According to r2SCAN meta-GGA, an O atom (bonded to 1 In and 3 Zn; 3.70 Å from the defect) at interstitial H (charge +1; as a hydroxyl; nearest metals Zn at 2.2 Å, In at 2.5 Å, In at 2.7 Å, Zn at 2.8 Å and Zn at 2.9 Å) in a-In-Zn-O (cation ratio In:Zn = 1:2) (remark: not checked against measurements; a learned potential made the glass; without the cell's charged background, about 0.2 eV higher per unit of positive charge; with the core hole its sign may differ) has an O 1s binding energy shift in the initial-state approximation, relative to the O mean in the pristine film of 0.06 eV and an initial-state chemical shift of the O 1s XPS binding energy from the same atom's defect-free value of -0.04 eV.
At the RPBE level, a regular In-O bond near the interface of Al2O3 on In-terminated InP(001) (0.5 Å into the amorphous Al2O3 from interface 1, the upper cation-terminated (001) face of InP against Al2O3, total charge 0, reaction: In-O + H2 → In-H + H-O) (remark: one path at one site in one model; the bonds that change differ from those named; may include a change elsewhere in the stack; not checked against measurements) shows a ΔE_IS vs. neutral site + H2(g) of 0.92 eV and an apparent activation energy relative to the separated neutral site and gas-phase H2 of 1.16 eV.